First-principles data

r2SCAN+U run on LiCoP3O9 [P1], element: Li finished: average binding energy per Li atom = 5.78 eV, mean deinsertion voltage from the starting composition to the Li-free host = 5.78 V, volume change upon lithium uptake relative to the lithium-free structure = 1.9 %, energy above competing phases after complete Li removal = 70 meV atom⁻¹, average voltage for full Li extraction = 5.78 V